First-principles data

PET-MAD-S 1.6 (machine-learned potential) run on W2SO5 (P4mm) finished: G_H = 31.42 GPa, VRH-averaged elastic modulus E = 78.45 GPa, highest zone-center phonon frequency of the computed cell = 1054 cm-1, VRH Poisson's ratio = 0.248
PET-MAD-S 1.6 (machine-learned potential) run on trigonal SnZnS2 (P-3m1, trigonal) finished: G_H = 22.24 GPa, VRH-averaged elastic modulus E = 60.52 GPa, C11 = 106.3 GPa, C12 = 45.98 GPa, C13 = 49.01 GPa, C33 = 163.5 GPa